Simulation summary

Formula & Symmetry & Case & Functional & Result \\
\hline
CsCl-type TiCo & - & point defect Pb$_\text{Co}$, 1 in 16 & PET-OMat-S (machine-learned potential) & substitutional energy 2.41 eV \\
Y$_2$CS & R-3m & - & PBEsol & density of states N(E) averaged over approximately E$_F$ ± 0.4 eV 0.182 states/eV per atom \\